Formula & Space group & System & Functional & Result \\
\hline
NbRh2Hg & I4/mmm & +2% biaxial strain in the (001) plane & HSE & average DOS within approximately ±0.2 eV of the Fermi level 0.337 states/eV per atom; average Fermi velocity 6.368 10⁵ m/s; strain energy per atom 8.169 meV per atom; mean in-plane stress σ_∥ (positive = tensile) 3.934 GPa \\
3R-MoS2 & R3m & -1.5% uniaxial strain along [11-20] & SevenNet-0+D3(BJ) (machine-learned potential) & softest optical mode frequency at q = 0 (negative if unstable) 231.0 cm-1 \\
LuScIn2N4 & No. 139 & 8 GPa & HSE & calculated VBM–CBM gap 1.46 eV \\
RbCd4P2As & No. 166 & +0.5% (0001) biaxial strain & r²SCAN & perpendicular strain ε_⊥ along the (0001) normal -0.358 % \\